First-principles data

1. HO2Sc (#166): LDA (remark: doubtful: it includes the strain energy of another functional's geometry) ΔEf -2.94 eV/atom [experiment: HO2Sc (orthorhombic): formation enthalpy -1093.3 kJ/mol (298 K)]
2. cadmium diarsenate (#12), using the Mg2As2O7 cell parameters: PBE electron effective mass m* 0.31 m₀
3. Al2BiO8Ta (#3): PBE volume per atom 10.9 Å³/atom
4. BiNaP2Se6 (#4), +1% (001) biaxial strain, out-of-plane dimension fixed: MACE-MPA-0 (machine-learned potential) strain-induced change in total energy 0.632 meV atom⁻¹, average in-plane stress (tensile positive) 0.362 GPa
5. In2SeS (Pm), +1.2% biaxial strain in the (001) plane: CHGNet 0.3.0+D3(BJ) (machine-learned potential) volume per atom 27.0 Å³/atom
6. 2H-tungsten(IV) sulfide (#194): rVV10 K0 61 GPa [experiment: bulk modulus 61 GPa]
7. yttrium orthoscandate (#167): PBE min. optical phonon freq. at Γ (imag. as negative) -172.6 cm⁻¹, relative permittivity εr (electronic contribution, averaged over directions) 4.753, static refractive index n(0) averaged over directions 2.180, birefringence Δn (ne − no) -0.105
8. C2GeSi (#160), biaxial ε∥ = -0.5%, (11-20) plane: optB88-vdW calculated band gap 1.64 eV